{"formula": "amorphous multicomponent oxide with In, Ga and Zn cations in a mole ratio of 1:1:4", "case": "Ga atom (bonded to 4 O; 3.01 Å from the defect) at interstitial H (charge -1; as H on metal; nearest metals Zn at 1.6 Å, Zn at 1.7 Å, Ga at 3.0 Å, Ga at 3.1 Å and Zn at 3.6 Å)", "xc": "LAK on r2SCAN geometries", "remark": "such values missed their lab check; a learned potential made the glass; usually not the lowest form at this charge", "quadrupole coupling C_Q of ⁷¹Ga [MHz]": -14.9}